Computed values

crystal  space group  system  theory  remark  result
Co$_3$Ag$_2$Cu$_2$  Cm, No. 8  -  PBEsol+DMFT  -  largest paramagnetic-state d-shell local moment at long times 1.183 μ_B; largest instantaneous d-shell magnetic moment 1.703 μ_B; QP mass enhancement 3.130
C10H24Cu2N4O8  P-1  at 0.5 GPa  PBEsol+DMFT  not the ground state  largest paramagnetic-state d-shell local moment at long times 0.820 μ_B; largest instantaneous d-shell magnetic moment 0.921 μ_B
WRh2Al  P4/mmm  +2% biaxial strain in the (100) plane  PBEsol+DMFT  -  largest paramagnetic-state d-shell local moment at long times 0.057 μ_B; largest instantaneous d-shell magnetic moment 1.206 μ_B; QP mass enhancement 1.062
La$_2$CoPtGa$_4$Al$_8$  I4/mmm, No. 139  -  PBEsol+DMFT  -  largest paramagnetic-state d-shell local moment at long times 0.060 μ_B; largest instantaneous d-shell magnetic moment 1.288 μ_B; QP mass enhancement 1.037
FeCo$_7$  Cmmm, No. 65  -  PBEsol+DMFT  -  largest paramagnetic-state d-shell local moment at long times 1.922 μ_B; largest instantaneous d-shell magnetic moment 2.444 μ_B
Ti2TaC  P63/mmc  at 10 GPa  PBEsol+DMFT  -  largest paramagnetic-state d-shell local moment at long times 0.102 μ_B; largest instantaneous d-shell magnetic moment 1.548 μ_B; QP mass enhancement 1.069
CoNi3GeSi3  R3  -  PBEsol+DMFT  -  largest paramagnetic-state d-shell local moment at long times 0.076 μ_B; largest instantaneous d-shell magnetic moment 1.328 μ_B; QP mass enhancement 1.159
K2NiBr4  I4/mmm  -  PBEsol+DMFT  -  largest paramagnetic-state d-shell local moment at long times 1.885 μ_B; largest instantaneous d-shell magnetic moment 1.917 μ_B
Ta8Co  I4/mmm  -  PBEsol+DMFT  -  largest paramagnetic-state d-shell local moment at long times 0.215 μ_B; largest instantaneous d-shell magnetic moment 1.505 μ_B; QP mass enhancement 1.061
YMnGe$_2$  Cmcm, No. 63  -  PBEsol+DMFT  not the ground state  largest paramagnetic-state d-shell local moment at long times 2.181 μ_B; largest instantaneous d-shell magnetic moment 2.672 μ_B
FeRh2Ge  Fm-3m  on the lattice of FeCo2Ge  PBEsol+DMFT  -  largest paramagnetic-state d-shell local moment at long times 2.655 μ_B; largest instantaneous d-shell magnetic moment 2.816 μ_B
Nb$_6$AlSn  Pm$\bar{3}$, No. 200  -  PBEsol+DMFT  -  largest paramagnetic-state d-shell local moment at long times 0.165 μ_B; largest instantaneous d-shell magnetic moment 1.744 μ_B; QP mass enhancement 1.137
NiO2  P42/mnm  -  PBEsol+DMFT  -  largest paramagnetic-state d-shell local moment at long times 0.049 μ_B; largest instantaneous d-shell magnetic moment 1.199 μ_B
Ir$_2$Co$_3$PtAl$_2$  Pmmm, No. 47  -  PBEsol+DMFT  -  largest paramagnetic-state d-shell local moment at long times 0.754 μ_B; largest instantaneous d-shell magnetic moment 1.610 μ_B; QP mass enhancement 1.809
PdV$_2$Se$_6$  C2/m, No. 12  -  PBEsol+DMFT  -  largest paramagnetic-state d-shell local moment at long times 0.632 μ_B; largest instantaneous d-shell magnetic moment 1.921 μ_B; QP mass enhancement 1.574
Tl2MnSnTe4  I-42m  -  PBEsol+DMFT  -  largest paramagnetic-state d-shell local moment at long times 4.811 μ_B; largest instantaneous d-shell magnetic moment 4.832 μ_B